First-principles data

formula  space group  case  theory  result
Pd5SnSe  P4/mmm, tetragonal  Mn_Sn, 1 of 4 replaced  GGA-PBEsol  substitution energy 1.01 eV
Ti7Mn2 (001) surface  C2/m, monoclinic  thickness t = 17.9 Å  HSE  density of states within about 0.2 eV of the Fermi level 0.769 states/eV per atom